AgIBr2 (space group C2/m) by DFT (r2SCAN) -> average volume per atom 32 A^3/atom
monoclinic ordered In$_{0.875}$Ga$_{0.125}$P$_{0.875}$Sb$_{0.125}$ (space group No. 8), neutral Sb antisite on the P site (Sb$_{P}$) (site 5 of 7), 32-atom cell, chemical potentials of the pure elements by r2SCAN+D4 (remark: doubtful: it includes the strain energy of another functional's geometry) -> defect formation energy 0.8 eV
B1 indium monoarsenide, Mn atom occupying an In lattice site (Mn$_{In}$), on 1 of 16 sublattice sites by hybrid DFT (HSE06) (remark: doubtful) -> energy of substitution -0.3 eV
rhombohedral AuCoS$_2$(11-20) (space group No. 166), thickness t = 10.0 Å by hybrid DFT (HSE06) -> EA 4.9 eV
orthorhombic Nb$_{12}$Pd$_3$In (space group No. 47), neutral Nb-site vacancy (V$_{Nb}$) (site 1 of 5), supercell of 32 atoms by hybrid DFT (HSE06) -> mean density of states in a window of roughly ±0.4 eV centred on E$_F$ 0.773 states/eV per atom
D03 Fe$_3$Ni by DFT (PBEsol) -> average volume per atom 11 A^3/atom
TaWAu (space group P4/nmm) by DFT-LDA (remark: doubtful: it includes the strain energy of another functional's geometry) -> formation enthalpy 0.0 eV atom⁻¹
CsClF2 (space group R-3m), neutral Cl vacancy, 32-atom cell, from the pure elements by SevenNet-0 (machine-learned potential) -> defect formation energy 0.1 eV
triclinic ordered In$_{0.8}$Al$_{0.2}$As$_{0.6}$Sb$_{0.4}$ (space group No. 1), Hf atom occupying an In lattice site (Hf$_{In}$) (site 2 of 4), on 1 of 12 sublattice sites by DFT-LDA (remark: doubtful: the moment doesn't fit the electron count, so bands are partly filled on this k-mesh) -> total spin moment per cell 0.551 μ_B, maximum local spin moment 0.294 μ_B
gold, Sc at a substitutional site (Sc$_{Au}$), on 1 of 27 sublattice sites by v2-sregTM -> mean density of states in a window of roughly ±0.4 eV centred on E$_F$ 0.337 states/eV per atom
Hf2S3Te, sheet by HISS -> calculated largest gap near E$_F$ 0.869 eV, calculated occupied-unoccupied gap 0.869 eV
HfPtSe2Te2 (space group P-3m1) by r2SCAN+rVV10 -> cell length a 3.818 Å, c 12.08 Å
trigonal Y$_3$SeS$_2$ (space group No. 164), neutral Y-site vacancy (V$_{Y}$) (next to 3 S and 3 Se), 24-atom cell, chemical potentials of the pure elements by MACE-MPA-0 (machine-learned potential) -> defect formation energy 0.9 eV
orthorhombic Mg$_3$Ag$_3$Zn$_2$ (space group No. 71) by PET-OMat-S (machine-learned potential) -> formation enthalpy -0.2 eV atom⁻¹
Y$_3$NiIn$_5$, (10-10) slab, with a thickness of about 13 Å, orientation given in the ordered crystal's own axes by TASK (remark: doubtful: the run may have ended in a false, metastable or unconverged electronic or spin state) -> E$_{vac}$ − E$_F$ 3.4 eV
orthorhombic ordered ScOCl$_{0.5}$Br$_{0.5}$ (space group No. 25), two-dimensional crystal, number of layers: 2 by r2SCAN+D3(BJ)-ATM -> hole eff. mass (directional harmonic avg.) 1.141 m0